Within r2SCAN+rVV10, InAs (110) with a 1T'-MoTe2 (001) overlayer (remark: this method failed a lab check: work of separation) is found to have a W_sep of 0.25 J m⁻².
a-HfSiO4 with a crystalline Zr3HfC4 overlayer, with 2 interfacial O atoms per nm² was studied in r2SCAN with HSE06 band edges (remark: a learned potential made the glass; doubtful), where its hole Schottky barrier equals 4.817 eV.
Si2N2O (110) with a NiGe (011) overlayer was studied in r2SCAN+rVV10 (remark: this method failed a lab check: work of separation), where its W_sep equals 1.53 J m⁻².
Within r²SCAN, In in place of Si at the interface of C49-TiSi2(021) on Si(110) (0.6×10¹⁴ per cm²) (remark: the contact is strongly strained; the reference site may not be converged; an idealized interface; this method failed its lab check) is found to have a segregation energy from bulk Si of -1.32 eV and a segregation energy referenced to the C49-TiSi2 interior (negative favours the interface) of -0.82 eV.
HgI2 on WSi2N4 was studied in HSE06 with r2SCAN's spin-orbit shift, where its calculated band gap of WSi2N4 equals 2.730 eV and its calculated band gap of HgI2 equals 2.560 eV.
Ru (0001) with a La2SiO5 (010) overlayer was studied in r2SCAN+rVV10 (remark: this method missed its lab check), where its zero-frequency relative permittivity of the film's bulk crystal in the out-of-plane direction equals 14.5 and its ion-clamped dielectric constant of the film's bulk crystal perpendicular to the film plane equals 3.65.
Within r2SCAN+rVV10, Nb3Au (111) with a Co2Al9 (101) overlayer is found to have a W_sep of 3.99 J m⁻², a shortest film–substrate distance of 2.42 Å and a contact potential difference of 0.26 eV.
Cs2PtCl6 (110) with a c-BN (110) overlayer was studied in r2SCAN+rVV10, where its W_sep equals 0.27 J m⁻², its shortest film–substrate distance equals 2.24 Å and its interfacial dipole energy equals 0.58 eV.
the TaSe3 (001)/CdZnTe2 (112) [zincblende (110)] interface was studied in r2SCAN+rVV10 with HSE06 band edges (remark: this method failed a lab check: a barrier's change between two metals on one substrate), where its electron Schottky barrier equals 0.97 eV and its hole Schottky barrier equals 0.56 eV.
Bi2Se3O10 (100)/HoN (100) was studied in r2SCAN+rVV10 with HSE06 band edges (remark: 4f levels left out), where its VBM of Bi2Se3O10 relative to HoN equals -2.80 eV.
Ba2NF (0001) with a ZrPtGe (001) overlayer was studied in r2SCAN+rVV10, where its shortest film–substrate distance equals 2.09 Å and its interfacial dipole energy equals 1.27 eV.
Within r2SCAN+rVV10 with HSE06 band edges, P63/mmc InGaO3(11-20) on P-4m2 InGaAs2(100) [zincblende (110)] is found to have a VBM of InGaO3 relative to InGaAs2 of -2.62 eV and a CBM of InGaO3 relative to InGaAs2 of 0.12 eV.
Within r2SCAN+rVV10 with HSE06 band edges, BaMg2As2 (0001)/RbTmO2 (0001) (remark: 4f levels left out) is found to have a VBM of BaMg2As2 relative to RbTmO2 of -0.81 eV and a CBM of BaMg2As2 relative to RbTmO2 of -4.36 eV.
Rh2Ge/InAlP2 (001) was studied in r2SCAN with HSE06 band edges (remark: this method failed a lab check: a barrier's change between two contacts on one III–V crystal; this method failed a lab check: a barrier's change between two nitrides or other such compounds on Si or Ge), where its electron Schottky barrier equals 1.24 eV and its hole Schottky barrier equals 0.99 eV.
NiGe (011) with a Ni2In3 (10-10) overlayer was studied in r2SCAN+rVV10, where its W_sep equals 2.57 J m⁻², its shortest film–substrate distance equals 2.18 Å and its contact potential difference equals -0.49 eV.
CoF2 (100) with a Bi (01-12) overlayer was studied in r2SCAN+rVV10, where its shortest film–substrate distance equals 2.99 Å and its interfacial dipole energy equals -0.69 eV.